Simulation summary

We ran GGA-PBEsol on Ti2SeS [#44] (-0.75% equibiaxial strain in (100)) (remark: doubtful) and found that its density of states within about 0.2 eV of the Fermi energy is 0.213 states/eV per atom.
We ran r²SCAN on Pt3Mo2 [#164] (in the unit cell of Mo2Ru3) and found that its density of states within about 0.2 eV of the Fermi energy is 1.216 states/eV per atom.
When InAu2Ag [#216] is calculated with r²SCAN, the density of states within about 0.2 eV of the Fermi energy is 0.262 states/eV per atom and the average Fermi velocity is 13.71 10⁵ m/s.
We ran r²SCAN on B2 ScRu [Pm-3m] and found that its density of states within about 0.2 eV of the Fermi energy is 0.806 states/eV per atom and its average Fermi velocity is 5.839 10⁵ m/s.
We ran GGA-PBE on PbGaAg4Mn2 [#166] and found that its density of states within about 0.2 eV of the Fermi energy is 0.364 states/eV per atom, its spin polarization near the Fermi level is -22.89 % and its largest local magnetic moment (spin contribution) is 3.977 μ_B.
We ran SCAN on Ta4NBr [#99] (remark: doubtful: the k-mesh, or the interpolation on it, may be too coarse) and found that its density of states within about 0.2 eV of the Fermi energy is 0.568 states/eV per atom.
When AlBaGe [#187] (+1.5% equibiaxial strain in (0001)) is calculated with PBE+D3(BJ), the density of states within about 0.2 eV of the Fermi energy is 0.542 states/eV per atom, the average Fermi velocity is 4.589 10⁵ m/s, the ΔE vs. the undeformed cell is 4.543 meV/atom and the average in-plane stress (tensile positive) is 1.686 GPa.
We ran r²SCAN on AuNiPdSn [P3m1] (-3% biaxial strain in the (11-20) plane) (remark: doubtful: the k-mesh, or the interpolation on it, may be too coarse) and found that its density of states within about 0.2 eV of the Fermi energy is 0.463 states/eV per atom.
When ZnSnS2 [#123] is calculated with GGA-PBEsol (remark: doubtful), the density of states within about 0.2 eV of the Fermi energy is 0.269 states/eV per atom.
We ran GGA-PBE on SnTe [#166] (in the unit cell of GeTe) (remark: doubtful) and found that its density of states within about 0.2 eV of the Fermi energy is 0.138 states/eV per atom.
When Mg2Ag2CO [#160] (in the unit cell of Na2Mg2CO) is calculated with GGA-PBEsol, the density of states within about 0.2 eV of the Fermi energy is 0.284 states/eV per atom.
When CaBe2Ge2 [P4/nmm] is calculated with WC, the density of states within about 0.2 eV of the Fermi energy is 0.156 states/eV per atom.